First-principles data

Compound & Space group & System & Method & Remark & Result \\
\hline
Ga$_{7}$InSe$_{4}$S$_{4}$ & No. 6 & neutral sulfur vacancy defect (site 2 of 4), 32-atom supercell & optB88-vdW & - & calculated widest gap in the density of states around E$_{F}$ 0.399 eV; calculated E$_{LUMO}$ − E$_{HOMO}$ 0.399 eV \\
Hg3ZnS2Se2 & Pmm2 & As substituting for Se, 1 in 8 & r2SCAN+D3(BJ) & - & ΔE$_{sub}$ 1.49 eV \\
Bi$_{5}$Se$_{8}$ & No. 216 & (001) slab, film thickness 6.0 Å & HISS & - & calculated VBM–CBM gap 0.00 eV \\
GaCoRhFe & No. 216 & (110) slab, film thickness 4.1 Å & HISS & doubtful: it includes the strain energy of another functional's geometry & surface energy σ 1.94 J/m² \\
Mn2Fe2Pd3 & Imm2 & - & PBEsol & doubtful & electronic density of states near the Fermi level (within about 0.4 eV) 1.047 states/eV per atom; spin polarization P close to the Fermi level 4.10 %; maximum site-projected spin moment 2.517 μ_B \\
FeNbScSiGe & No. 8 & - & PBEsol & - & formation enthalpy -0.66 eV/atom \\
Au$_{6}$HfMg$_{5}$ & No. 12 & (100) slab, film thickness 13.9 Å & HISS & - & calculated VBM–CBM gap 0.00 eV \\
MoW$_{4}$TaN$_{6}$ & No. 187 & neutral carbon interstitial defect, 48-atom supercell, referenced to the pure elements & HSE06 & doubtful: it includes the strain energy of another functional's geometry & E$_{f}$ 1.00 eV \\
Hf4IrAs & P4/mcc & (101) surface, 6.3 Å film & PBEsol & - & surface energy σ 1.96 J/m² \\
HgCd$_{4}$S$_{4}$Se & No. 44 & (100) slab, film thickness 8.3 Å & r2SCAN & - & conduction band minimum below the vacuum level 4.39 eV \\
Al5Ga3Ge4O20 & P1 & - & r2SCAN & - & theoretical density 4.238 g/cm³; average nearest-neighbor distance ⟨d$_{NN}$⟩ 1.789 Å; a 5.753 Å; lattice parameter b 7.997 Å; length of lattice vector c 8.130 Å; mean bond length at the Ga site for 5-fold coordination 1.956 Å \\
SnHf$_{4}$S$_{7}$Se$_{3}$ & No. 156 & - & HSE06+D3(BJ) & - & calculated widest gap in the density of states around E$_{F}$ 1.120 eV; calculated E$_{LUMO}$ − E$_{HOMO}$ 1.120 eV \\
Hg$_{2}$Zn$_{2}$Cd$_{2}$S$_{3}$Se$_{3}$ & No. 8 & - & WC & doubtful: the gap is so narrow that the bands may be inverted & harmonic average of the effective mass of holes over crystal directions 0.081 mₑ \\
phenacite-type Ge$_{3}$N$_{4}$ & - & germanium-site tantalum, substitution level 1/12 & r2SCAN+D3(BJ) & - & ΔE$_{sub}$ -0.33 eV \\
PdSbF$_{6}$ & No. 225 & neutral palladium interstitial, 32-atom supercell & HLE17 & - & electronic density of states near the Fermi level (within about 0.4 eV) 0.866 states/eV per atom \\
Cu$_{4}$As$_{4}$ClF$_{19}$ & No. 1 & - & PBEsol+SOC & not the ground state; doubtful: the moment doesn't fit the electron count, so bands are partly filled on this k-mesh & maximum site-projected spin moment 0.658 μ_B; largest absolute orbital contribution to an atom's magnetic moment 0.046 μ_B \\
D019 Co$_{3}$W & - & cobalt-site platinum, substitution level 1/18 & PET-OMat-S (machine-learned potential) & - & ΔE$_{sub}$ -0.10 eV \\
Co$_{2}$YGe$_{2}$ & No. 129 & (100) slab, film thickness 6.0 Å & HSEsol & doubtful: it includes the strain energy of another functional's geometry & surface energy σ 1.84 J/m² \\
W$_{3}$TaS$_{7}$Se & No. 6 & neutral sulfur vacancy defect (site 6 of 7), 24-atom supercell & GFN1-xTB (tight binding) & - & electronic density of states near the Fermi level (within about 0.4 eV) 0.259 states/eV per atom \\
GaLa$_{2}$Te & No. 63 & (001) slab, film thickness 13.1 Å & PBEsol & - & surface energy σ 0.92 J/m² \\
SnSrS$_{2}$ & No. 31 & (100) slab, film thickness 6.2 Å & HSE06 & - & work function 3.30 eV \\
Fe$_{3}$MnN$_{4}$ & No. 121 & neutral iron-on-manganese antisite, 32-atom supercell & PBEsol & - & electronic density of states near the Fermi level (within about 0.4 eV) 0.776 states/eV per atom \\
Ag2CdSiS4 & Pmn21 & - & r2SCAN+D3(BJ)+SOC & - & formation enthalpy -0.62 eV/atom \\
LiSbO3 & R-3c & (11-20) surface, 10.4 Å film & HSE06 & - & surface energy σ 1.56 J/m² \\